First-principles data

ScOCl, two-dimensional crystal by DFT (r2SCAN) => valence band maximum below the vacuum level 8.72 eV
Bi3InSb2Te9, two-dimensional crystal by DFT (LDA) (remark: doubtful) => valence band maximum below the vacuum level 5.37 eV